Simulation summary

barium rhodium germanide (BaRh2Ge2) (space group I4/mmm, No. 139) (cell and coordinates from the r²SCAN meta-GGA) was studied in r²SCAN, where its ballistic conductance per unit area across the (001) plane equals 0.267 ×10¹⁵ S/m², its ballistic conductance per unit area across the (100) plane equals 0.204 ×10¹⁵ S/m², its ballistic conductance per unit area across the (110) plane equals 0.208 ×10¹⁵ S/m², its ballistic conductance per unit area across the (101) plane equals 0.230 ×10¹⁵ S/m² and its ballistic conductance per unit area across the (111) plane equals 0.219 ×10¹⁵ S/m². Within HSE, ZrNiH (space group Cmcm) (r2SCAN structure, axes a < c < b) is found to have a ballistic conductance per unit area across the (111) plane of 0.824 ×10¹⁵ S/m².